Calculated properties

TASK run on monoclinic Rb2BaThSe4 (P2/m, monoclinic) (remark: doubtful) finished: hole effective mass mh* harmonically averaged over directions = 0.915 mₑ
PBEsol run on rhombohedral BaSrBiVO6 (R3, rhombohedral) finished: hole effective mass mh* harmonically averaged over directions = 0.862 mₑ